Simulation summary

| Crystal | Space group | Case | Method | Remark | Result |
|---|---|---|---|---|---|
| Ti4NiGaN2 | P-6m2 | - | r²SCAN | - | electronic density of states near the Fermi level (within about 0.4 eV) 0.596 states/eV per atom |
| Y4GeSnSe2 | I-4m2 | neutral Se-on-Ge antisite, 32-atom cell, from the pure elements | HSE | doubtful: it includes the strain energy of another functional's geometry | E_form -2.29 eV |
| MgAg2GeSe4 | I-4 | (100) surface, 11.9 Å film | HSE | - | E_vac − E_VBM 6.61 eV |
| IrRhGe4 | I4_1/amd | (110) face, slab thickness = 8.3 Å | r²SCAN | - | electronic density of states near the Fermi level (within about 0.2 eV) 0.481 states/eV per atom |
| In5NP4 | R3m | (11-20) surface, 4.0 Å film | r2SCAN+D3(BJ)-ATM | - | electron affinity 3.65 eV |
| Mg2La | P6_3/mmc | neutral lanthanum on the magnesium site (site 2 of 2), 36-atom host supercell, La-rich regime | rMS-RPBEl | doubtful: it includes the strain energy of another functional's geometry | E_form 0.33 eV |
| Hf2FePtSb2 | I-42d | - | HSE | doubtful | electron band mass 1.29 m_0 |
| TaNbAsP | Pc | zirconium-on-tantalum substitution (site 1 of 2), 1 of 8 replaced | r²SCAN | doubtful | substitution energy -0.78 eV |
| MgZnO2 | P-4m2 | (100) face, slab thickness = 11.3 Å | PBEsol+D3(BJ) | doubtful: it includes the strain energy of another functional's geometry | surface energy per unit area 1.54 J m-2 |
| BaOsCoO6 | P312 | (11-20) face, slab thickness = 7.6 Å | GGA-PBEsol | - | highest spin moment of any atom 2.249 μ_B |
| MnNi5 | P-62m | (10-10) surface, 14.8 Å film | GGA-PBEsol | - | electronic density of states near the Fermi level (within about 0.2 eV) 1.552 states/eV per atom; spin polarization near the Fermi level -40.88 %; highest spin moment of any atom 3.076 μ_B |
| MnAl2 | Cmcm | thallium-on-aluminum substitution (next to 6 Al and 6 Mn), 1 of 24 replaced | r²SCAN | not the ground state | substitution energy 2.15 eV |
| Sr3Ta4O12 | Im-3 | Zr substituting for Sr, 1 in 6 | vdW-DF2 | - | electronic density of states near the Fermi level (within about 0.4 eV) 0.288 states/eV per atom |
| PtTe2 | P-3m1 | Nb substituting for Pt, 5.56% Nb | DFT-LDA | - | electronic density of states near the Fermi level (within about 0.4 eV) 0.454 states/eV per atom |
| Rb2TcCl2Br4 | I4/mmm | (101) face, slab thickness = 11.7 Å | GGA-PBEsol | - | WF 5.11 eV |
| Ti6PtNiSi8 | Pm | neutral platinum on the silicon site (site 4 of 8), relative to the pure elements, supercell of 32 atoms | r2SCAN+rVV10 | - | E_form -0.68 eV |